First-principles data

Calculations on LiCa2Br5 (space group Cmcm) with r²SCAN+rVV10 yield a theoretical least direct gap of 5.10 eV.

Calculations on K3TlSc2O6 (space group C2/m) with HSE06 yield a theoretical least direct gap of 3.82 eV, a theoretical band gap with spin-orbit coupling of 3.73 eV and a theoretical least direct gap with spin-orbit coupling of 3.81 eV.

With HSE06, we obtain for RbKCrS3 (space group C2/c) a theoretical least direct gap of 1.14 eV.

With HSE06, we obtain for LiMoO2(PO4) (space group P21/c) a theoretical least direct gap of 4.40 eV and a theoretical band gap with spin-orbit coupling of 4.32 eV.